Calculated properties

| compound | space group | theory | D_calc [g/cm³] | energy above the lowest-energy combination of other phases [meV/atom] | crystal binding energy relative to isolated atoms [eV/atom] | experimental value |
|---|---|---|---|---|---|---|
| tetragonal CdLi₂SiS₄ | I-42m, tetragonal | r²SCAN+rVV10 | 3.10 | 147 | 3.70 | CdLi2SiS4 (orthorhombic, Pmn21): density = 2.88 g/cm³ (X-ray density) |